First-principles data

We ran rVV10 on ordered Zr0.5Hf0.5SeTe in P2/m, No. 10 and found that its formation energy is -1.04 eV per atom.